Calculated properties

rock-salt indium monoarsenide was studied in PBE, where its bulk modulus B equals 62 GPa. When it is measured, the bulk modulus is 40.6 GPa (rock-salt, high-pressure phase, extrapolated to zero pressure, EDXD). CuPt-ordered Ga<sub>0.5</sub>Al<sub>0.5</sub>As in R3m, no. 160 was studied in PET-OMAD-S+D3(BJ) (machine-learned potential), where its θ<sub>D</sub> from the mean sound velocity equals 334.0 K. trizinc diphosphide in Pn-3m, no. 224 (constrained to the Zn<sub>3</sub>As<sub>2</sub> lattice) was studied in SCAN (remark: doubtful), where its density of states within about 0.2 eV of the Fermi energy equals 0.100 states/eV per atom. Within PBEsol, CuZnSn4O10 in Amm2 is found to have a computed energy band gap of 0.28 eV. ordered CdS<sub>0.5</sub>Se<sub>0.5</sub> in P3m1, no. 156 (+1% (0001) biaxial strain, out-of-plane dimension fixed) was studied in rSCAN, where its computed minimum direct band gap equals 1.048 eV. TaMoSe4 in P-6m2 was studied in PBE+D3(BJ), where its density of states within about 0.2 eV of the Fermi energy equals 0.438 states/eV per atom. O<sub>6</sub>SnSr<sub>2</sub>Ti in I4/m, no. 87 ((100) in-plane biaxial strain of -1.5%) was studied in rigid-ion Morse (force field) (remark: doubtful), where its E<sub>strain</sub> equals 6.045 meV per atom and its half-trace of the in-plane stress tensor (compression negative) equals -5.187 GPa. beta-trisilicon tetranitride ((0001) in-plane biaxial strain of +2%) was studied in HSE06@PBE, where its computed energy band gap equals 5.67 eV. Measurements on unstrained Si3N4 (amorphous) find a band gap of 5.0 eV (approximate value). Within PBE+U, Na11Li3Co2O9 in P3 is found to have a net magnetic moment μ of 0.24 μB per atom. Within PET-OMat-S (machine-learned potential), Co<sub>2</sub>IrTa in P4/mmm, no. 123 is found to have a second-order elastic constant C<sub>44</sub> of 187.8 GPa. Sb2Se3 in Pnma (+3% uniaxial strain along [010], other dimensions held) was studied in LDA, where its computed minimum direct band gap equals 0.661 eV. Experimentally, unstrained Sb2Se3 (orthorhombic, Pnma) has a smallest direct gap of 1.17 eV (298 K). rock-salt titanium(III) nitride (-1% [001] uniaxial strain) was studied in SevenNet-l3i5 (machine-learned potential), where its E<sub>strain</sub> equals 1.266 meV per atom and its uniaxial stress σ (positive in tension) equals -4.299 GPa. NbSi<sub>6</sub>Ta<sub>2</sub> in C222, no. 21 ((001) in-plane biaxial strain of +2%) was studied in PBE, where its computed energy band gap equals 0.00 eV. NiPtSi in F-43m, no. 216 was studied in PBEsol, where its heat of formation equals -0.62 eV atom⁻¹. Pb2ZrHfO6 in R3m (+1.6% uniaxial strain along [0001]) was studied in r2SCAN, where its hole effective mass m<sub>h</sub>* harmonically averaged over directions equals 0.906 mₑ, its E<sub>strain</sub> equals 1.707 meV per atom and its uniaxial stress σ (positive in tension) equals 2.592 GPa. Within rSCAN, Cu6SeO5 in Cm is found to have a V/N of 12.2 Å3/atom.